Calculated properties

- 2H-MoS2 (P6_3/mmc, No. 194), defect pair of carbon on the sulfur site and carbon on the sulfur site, 2H, exp. lattice constants, q = -1, D3h defect symmetry: GGA-PBEsol C–C bond length at the defect 1.666 angstrom